Computed values

dolomite-type BaSnB2O6 by Boltzmann equation in the hybrid HSE06 => coherence (tunnelling) conductivity normalised to total κL at 300 K (HSE06 + BTE) 5.17 %, ratio of κL along the most conductive direction to that along the least conductive at 300 K (Boltzmann transport, HSE06) 1.99, phonon thermal conductivity κph at 300 K in the direction of poorest heat conduction, calculated with HSE06 2.77 W/(m·K), average phonon linewidth as a percentage of frequency at 300 K from a BTE calculation at the HSE06 level 2.06 %, HSE06-BTE ⟨κl⟩ at 300 K 4.61 W/(m·K); vs measured: thermal conductivity = 5.4 W/(m K) (commercial low-temperature co-fired ceramic)
Co3Ti4 (R-3), (11-20) surface plane by r2SCAN => vacuum work function 3.62 eV
Sc4Ni2In5 (P2/m) by r2SCAN => magnetic moment per atom 0.00 μB per atom
HfRb2O3 (Cmcm), (311) surface plane by r2SCAN (remark: perhaps lowered by a distortion) => surface energy per unit area 0.54 J m⁻²